Simulation summary

monoclinic Mg2Al in C2/m; r²SCAN; nearest neighbours (Al–Al): 2.85 Å; nearest neighbours (Mg–Al): 2.94 Å
triclinic MgCo2(PO4)2F2 in P-1; r2SCAN+U; formation energy: -2.26 eV per atom
monoclinic La6Sb2AsSe3 in C2/m; r2SCAN+rVV10; elastic constant (C11): 153 GPa; elastic constant (C12): 22.3 GPa; elastic constant (C13): 25.5 GPa; elastic constant (C22): 116 GPa; elastic constant (C23): 65.9 GPa; elastic constant (C33): 110 GPa
Zr6RhPd in R-3; r²SCAN; interband ε2 (3 eV): 12; interband ε2 (5 eV): 10
Y4PtAg3 in P4/mmm; r²SCAN; colour CIELAB (L*): 71; colour CIELAB (a*): 4; colour CIELAB (b*): 11; colour CIELAB (C*): 12
tetragonal YNbSi in I4/mmm; r²SCAN; absorption of a small sphere in water (400 to 700 nm): 15 μm²/μm³; absorption of a small sphere in water (700 to 1350 nm): 6.5 μm²/μm³
TiRhCuGa in F-43m; r²SCAN; reflectance (450 nm): 46 %; reflectance (550 nm): 50 %; reflectance (633 nm): 56 %; reflectance (650 nm): 57 %
Zr4GeC2Bi in P-6m2; r²SCAN; mean Bader basin volume (Zr): 14.0 Å³; mean Bader basin volume (Ge): 25.1 Å³; mean Bader basin volume (C): 15.2 Å³; mean Bader basin volume (Bi): 29.9 Å³
monoclinic Pb2MgBr6 in C2/m; r2SCAN+rVV10 shifted to the HSE06 gap; onset of direct absorption at 1 per μm: 3.99 eV; calculated onset above band gap: 0.19 eV; onset of direct absorption at 10 per μm: 4.45 eV; direct absorption at 589 nm: 0.00 per μm; efficiency of an ideal solar cell 0.5 μm thick by direct absorption: 0.0 %
orthorhombic Hf4Ti3Nb in Pmm2; r²SCAN; electrons per atom (filled shells, Hf 5d): 3.0; band centre from the Fermi level (filled shells, Hf 5d): -1.77 eV; electrons per atom (filled shells, Ti 3d): 2.9; band centre from the Fermi level (filled shells, Ti 3d): -1.32 eV; electrons per atom (filled shells, Nb 4d): 4.4; band centre from the Fermi level (filled shells, Nb 4d): -1.82 eV
alpha-UOF4; r²SCAN; energy above hull: 27 meV/atom; cohesive energy: 5.43 eV/atom; density: 5.63 g/cm³; formation energy with spin-orbit coupling: -3.487 eV/atom; vs experiment: UOF4 (phase not stated): formation enthalpy = -1924.6 kJ/mol (298.15 K)
triclinic RbWF6 in P-1; r2SCAN+U; site moments (W): 0.44 μB